DFT results

## BC4CsN4 (No. 88), neutral Cs-site vacancy (V_Cs), 40-atom cell
TM results
net spin magnetic moment per cell: 1 Bohr magnetons
largest local magnetic moment (spin contribution): 0.046 Bohr magnetons

## 1T-Te2Ti, substitutional Co on the Ti site (Co_Ti), 1 in 9
rVV10 results
ΔE_sub: 2.08 eV

## MgPd2As, (001) film, about 8 Å thick (on the ordered crystal's own axes), with In for the outermost Mg
HSE06 results
average DOS within approximately ±0.2 eV of the Fermi level: 0.330 states/eV per atom

## F6Rb2Zr (No. 164), substitutional O on the F site (O_F), 1 in 18
r2SCAN+rVV10 results
calculated energy gap between occupied and unoccupied states: 2.056 eV

## Y5CuGa4 (P4/mmm), (101) surface, 3.4 Å film
HISS results
average DOS within approximately ±0.2 eV of the Fermi level: 0.841 states/eV per atom

## O4SrW (No. 15), substitutional Ni on the W site (Ni_W), 1 in 4
HSE06 results
remark: doubtful: it includes the strain energy of another functional's geometry
ΔE_sub: 11.42 eV

## (11-20) Hg2Se2Te3Zn3 surface (No. 160), 6.5 Å film
HSE06 results
average distance from each atom to its closest neighbor: 2.537 Å
distance between the top and bottom atomic planes of the slab: 4.677 Å
minimum nearest-neighbour distance: 2.392 Å

## TiPt2Se3Te3 (P3m1), P substituting for Te (site 1 of 3), 1 in 12
HSE06+D3(BJ) results
net spin magnetic moment per cell: 1.424 Bohr magnetons
largest local magnetic moment (spin contribution): 0.450 Bohr magnetons